When the (010) surface of ZrWMoN2 (Cc) (5.2 Å film) is calculated with DFT (r2SCAN), the surface energy γ is 2.28 J m⁻².
We ran SCAN on AgSbS2 (P2/c) and found that its calculated VBM–CBM gap is 0.91 eV. Measurements on AgSbS2 (phase not stated) find a band gap of 1.73 eV.
When the (110) face of MoRh3Zn2 (P4/mmm) (6.0 Å film) is calculated with DFT (r2SCAN), the surface energy γ is 2.26 J m⁻².
When a substitutional B impurity at the Ge site (site 2 of 8) in Ge8S3SeTe4 (P1) (1 in 16) is calculated with HISS, the calculated largest energy gap near the Fermi level is 0.235 eV, the calculated E_gap (HOMO-LUMO) is 0.235 eV, the net magnetic moment of the simulation cell (spin only) is 1 Bohr magnetons and the maximum local spin moment is 0.417 Bohr magnetons.
We ran DFT (r2SCAN) on a neutral Ge vacancy in Rh2Ga2Ge (P-3m1) (30-atom cell, from the pure elements) and found that its defect formation enthalpy ΔH_f is 1.75 eV.
When the (100) face of trirutile NiTa2O6 (4.7 Å film) is calculated with r²SCAN+rVV10, the CBM depth below vacuum is 4.93 eV.
When V4Cr3 (Cm) is calculated with SevenNet-l3i5 (machine-learned potential), the ΔE_f is -0.12 eV atom⁻¹.
We ran DFT (r2SCAN) on the (110) face of Ru2RhAl3 (P4/mmm) (6.3 Å film) and found that its average nearest-neighbor distance ⟨d_NN⟩ is 2.548 Å, its vertical distance between the film's topmost and bottommost nuclei is 4.194 Å and its shortest interatomic distance is 2.534 Å.
We ran hybrid DFT (HSE06) on a substitutional Zn impurity at the Ca site in orthorhombic CaTiO3 (1 in 8) (remark: doubtful: it includes the strain energy of another functional's geometry) and found that its substitutional energy is 4.23 eV.
We ran DFT-PBEsol on the (110) face of AuAg8 (I4/mmm) (6.1 Å film) and found that its calculated VBM–CBM gap is 0.00 eV.
We ran v2-sregTM on Zr2AgZn6 (P6/mmm) and found that its average DOS within approximately ±0.4 eV of the Fermi level is 0.532 states/eV per atom.
We ran DFT (LDA) on a 2D sheet of CaMnCl4 (P2/m) (1 layer) (remark: doubtful: it includes the strain energy of another functional's geometry) and found that its ΔE_f is -1.87 eV atom⁻¹.
When CdInAlSe4 (I-4) is calculated with hybrid DFT (HSE06), the calculated largest energy gap near the Fermi level is 2.365 eV and the calculated E_gap (HOMO-LUMO) is 2.365 eV.
When the (10-10) face of TaV2 (P63/mmc) (4.4 Å film) is calculated with DFT (r2SCAN), the electron work function is 4.19 eV.
When In7AlAs8 (R3m) is calculated with DFT (r2SCAN), the calculated largest energy gap near the Fermi level is 0.274 eV and the calculated E_gap (HOMO-LUMO) is 0.274 eV.
We ran vdW-DF on the (101) surface of Hf5VRu4 (P4/mmm) (12.6 Å film) (remark: not the ground state; doubtful) and found that its average DOS within approximately ±0.2 eV of the Fermi level is 0.638 states/eV per atom.